First-principles data

## Ge2TeS3 (space group C2, no. 5), +1% strain along the [010] axis, no transverse cell relaxation
TASK results
hole mass (harmonic mean over directions): 1.512 m_e

## Ga2Al2P3Sb (space group R3m, no. 160)
DFT (r2SCAN) results
hole mass (harmonic mean over directions): 0.271 m_e
shear modulus (Hill average): 46.70 GPa
Young's modulus (Hill average): 116.3 GPa
elastic constant C11: 145.1 GPa
elastic constant C12: 43.38 GPa

## BaAgPTe4 (space group I-4, no. 82)
DFT (r2SCAN) results
hole mass (harmonic mean over directions): 0.429 m_e
median energy of the optical transitions: 3.490 eV

## Pb4Zr3O10 (space group I4/mmm)
DFT (PBEsol) results
hole mass (harmonic mean over directions): 0.581 m_e
median energy of the optical transitions: 5.546 eV

## PbMnCdF6 (space group P312, no. 149)
BEEF-vdW results
hole mass (harmonic mean over directions): 3.504 m_e
largest spin moment on one atom: 4.578 μB

## RuO4 (space group C2/c)
DFT-LDA results
remark: doubtful
hole mass (harmonic mean over directions): 1.857 m_e

## Hf2GeSiO8 (space group I-4, no. 82)
DFT (r2SCAN) results
remark: doubtful
hole mass (harmonic mean over directions): 1.504 m_e

## hawleyite (cadmium sulphide)
DFT-LDA results
hole mass (harmonic mean over directions): 0.246 m_e
measured: CdS (P63mc): hole mass = 0.8 m_e (300 K)